Computed values

Task: estimate the rev-vdW-DF2 result for the reaction Ru(C6H6)(chd)(g) → Ru(s) + 5/3 C6H6(g) + C2H4(g) (chd: 1,3-cyclohexadiene) (remark: this method missed its lab check, putting depositions too far uphill).
Answer: electronic reaction energy ΔEr -0.81 eV, reaction free energy at 200 °C with each gas at 1 bar -2.16 eV, reaction free energy at 300 °C with each gas at 1 bar -2.42 eV and reaction free energy at 400 °C with each gas at 1 bar -2.68 eV

Q: What does r²SCAN+rVV10 give for wurtzite AlN with Zn on 8.33% of the cation sites and Si on 8.33% of the cation sites ((0001) film at +1% biaxial strain, one quasi-random Al40Zn4Si4N48 cell, uniform polarization reversal through the layered hexagonal structure) (remark: this method missed its lab check; real films switch at far lower fields)?
A: The intrinsic coercive field from the maximum slope of the switching path, forward is 35.5 MV/cm and the Ec (intrinsic, max. path slope, backward) is 36.0 MV/cm.

Q: What does rev-vdW-DF2 give for the reaction IrH(PF3)4(g) + 9/4 O2(g) → Ir(s) + 4 POF3(g) + 1/2 H2O(g) (remark: this method missed its lab check, putting depositions too far uphill)?
A: The electronic reaction energy ΔEr is -10.29 eV, the reaction free energy at 200 °C with each gas at 1 bar is -10.90 eV, the reaction free energy at 300 °C with each gas at 1 bar is -11.04 eV and the reaction free energy at 400 °C with each gas at 1 bar is -11.16 eV.

Task: estimate the ωB97M-V/SMD//B3LYP-D4 result for the fifth intermediate in the aqueous cleavage of the Si-N bond of Si(NH2)F2-NH2 (a cluster model of silicon nitride) by water (helped by H3PO4) (3 further explicit waters, etchant at 1 mol/L, associative path; at this point: adduct).
Answer: Wiberg bond order between the central Si and the leaving N 0.48, net atomic charge of the silicon centre from intrinsic atomic orbitals 1.96 e, charge of the departing N atom in the intrinsic atomic orbital basis -0.77 e and Si-O Wiberg bond order (new bond) 0.79